First-principles data

## PbSnSSe (#160)
HSE06 results
theoretical energy band gap: 0.3 eV

## ScAlN2 (#156), (11-20)-plane biaxial strain: +2%, cell clamped out of plane
LDA results
theoretical energy band gap: 3.0 eV

## LiSrAs (#129)
HSE06 results
theoretical energy band gap: 1.5 eV

## Y2Sc2AlN5 (#160), uniaxially strained by -2% along [1-100]
CAM-B3LYP+SOC results
theoretical energy band gap: 3.9 eV

## AlGaO2Cl2 (#25)
r²SCAN+D3(BJ)+SOC results
theoretical energy band gap: 5.0 eV

## HfZr3Cl8 (R3m)
HSE06+D3 results
theoretical energy band gap: 1.4 eV

## KPt2As2 (I4/mmm)
HSE06 results
theoretical energy band gap: 0.0 eV

## YAuS2 (#10)
r2SCAN results
theoretical energy band gap: 1.2 eV

## FeRh3Al2 (P4/mmm), -1.5% uniaxial strain along [100]
HISS results
theoretical energy band gap: 0.0 eV

## Ca2ScTaO6 (#148)
HSE06 results
theoretical energy band gap: 5.4 eV

## VZn2Ga (#123)
HSE12s+SOC results
theoretical energy band gap: 0.0 eV

## MgCd2Se3 (#36), under biaxial strain of +1% in the (001) plane
LDA results
theoretical energy band gap: 1.0 eV

## Ag4LiI5 (#166)
HSE06 results
theoretical energy band gap: 2.2 eV

## WS2 (#194), in the WSe2 lattice
HSE06 results
theoretical energy band gap: 1.0 eV
measured: unstrained WS2 (P63/mmc): band gap 1.4 eV (indirect, bulk)

## AlMo5 (Cmmm)
LDA results
theoretical energy band gap: 0.0 eV

## SrPtAl2 (R-3m)
r2SCAN results
theoretical energy band gap: 0.0 eV

## Cd3Zn2STe4 (Cm), -2.4% biaxial strain in the (010) plane
r²SCAN+SOC results
theoretical energy band gap: 1.1 eV

## Rb3Al2GaBi3H3 (R3)
HSE06 results
theoretical energy band gap: 0.9 eV

## antifluorite Ca2Ge
HSE06 results
theoretical energy band gap: 1.0 eV

## Pd2CuIn (#123)
HSEsol results
theoretical energy band gap: 0.0 eV

## Cu2O (#224), uniaxially strained by +1.5% along [111]
HSE06 results
theoretical energy band gap: 2.0 eV
measured: unstrained Cu2O (cuprite, Pn-3m): band gap 2.0 eV

## YSeF (#187)
DD-RSH-CAM results
theoretical energy band gap: 2.6 eV

## GeSb2Se4 (R-3m), at 1.5 GPa
OFR2 results
remark: doubtful: the gap is so narrow that the bands may be crossed or inverted
theoretical energy band gap: 0.1 eV

## W3MoSe8 (#187)
r²SCAN+rVV10 results
theoretical energy band gap: 1.0 eV

## Ba2MgO3 (Immm)
WC results
theoretical energy band gap: 1.9 eV

## KTaO3 (Pm-3m), +3.6% shear strain between [001] and [110]
WC results
theoretical energy band gap: 2.1 eV
measured: unstrained KTaO3 (perovskite, cubic, Pm-3m): band gap 3.62 eV (286 K, second of two analyses, Faraday effect)

## Cd3Zn3S2Te4 (#8), under biaxial strain of +1% in the (001) plane
AM05 results
theoretical energy band gap: 0.2 eV

## Y2CuAgSn (Amm2), at 6 GPa
r2SCAN results
theoretical energy band gap: 0.0 eV

## Hf3Au (#223)
r2SCAN results
theoretical energy band gap: 0.0 eV

## InGa3PSb2As (Pmm2), -2% uniaxial strain along [001]
r²SCAN+D3(BJ)-ATM results
theoretical energy band gap: 0.3 eV

## TaNb2B6 (#166)
HSE06 results
theoretical energy band gap: 0.0 eV

## CrMo3Ru2 (#166), under biaxial strain of -2.4% in the (11-20) plane
HISS results
theoretical energy band gap: 0.0 eV